Formula; Case; Functional; Remark; Log10 of the uptake rate on Cu(111) over that on SiO2 (150 °C); Log10 of the uptake rate on Cu(111) over that on SiO2 (250 °C)
bare Cu(111) versus amorphous SiO2 with 4.1 OH per nm²; "initial uptake of isopropoxodimethylaluminium after the inhibitor (dimethylamino)trimethylsilane (100 Pa; a layer with a one-molecule gap in each cell wherever it stays), precursor at 10 Pa"; transition-state theory on optB88-vdW//r2SCAN+rVV10 (no better than guessing on published processes); "r2SCAN+rVV10 missed its lab check on sticking probabilities; first steps on ideal surfaces, not a film's selectivity; one patch of a glass that a learned potential made; the reference surface relaxed to a lower form; the slab has a lower form; this approach missed its lab check on selectivity; uptake on Cu(111) may be too high; uptake on SiO2 is rough"; -0.1; -0.5